First-principles data

Task: estimate the PBEsol on HSE06 geometries result for the $\mathrm{Ru_{Ga}}$ defect in hexagonal GaN (charge +2, spin 1/2, about Cs symmetry, nucleus: Ga with 4 N at 1.92 to 2.02 Å, 3.24 Å from the atom with the most spin, mean of 2 alike).
Answer: nuclear quadrupole coupling constant (NQCC) of gallium-69 26.3 MHz and net spin within the atom's Voronoi cell 0.004 electrons

Task: estimate the r2SCAN on HSE06 geometries result for Al on Ga's site next to Ca on Ga's site in β-Ga2O3 (space group C2/m) (charge 0, spin 1/2, on the Ga site with 6 O at a mean 2.00 Å and the Ga site with 6 O at a mean 2.00 Å, about C1 symmetry, nucleus: Ga with 4 O at 1.81 to 1.92 Å, 1.92 Å from the atom with the most spin).
Answer: nuclear quadrupole coupling constant (NQCC) of gallium-69 35.1 MHz and net spin within the atom's Voronoi cell -0.006 electrons